According to rev-vdW-DF2, Va$_{Cl}$[0] in Cl$_4$NRe in I4, #79 (24-atom cell) (remark: doubtful: the moment doesn't fit the electron count, so bands are partly filled on this k-mesh) has a total spin moment m$_s$ of the cell of 0.777 μ_B and a largest on-site spin moment of 0.264 μ_B. At the DFT (LDA) level, Va$_{Ba}$[0] (site 2 of 3) in 6H-Ba$_4$O$_9$Ta$_2$ in P6$_3$/m, #176 (30-atom cell) shows a total spin moment m$_s$ of the cell of 2 μ_B and a largest on-site spin moment of 0.191 μ_B. At the DFT (PBE) level, Sb substituting for Sn in Ba2ZrSnO6 in Fm-3m (1 in 4) (remark: doubtful) shows a total spin moment m$_s$ of the cell of 0.406 μ_B and a largest on-site spin moment of 0.112 μ_B. According to DFT (PBEsol), Sn$_{As}$ in AsBiLi$_2$O$_6$ in R3, #146 (1 in 4) has a total spin moment m$_s$ of the cell of 0.999 μ_B and a largest on-site spin moment of 0.072 μ_B.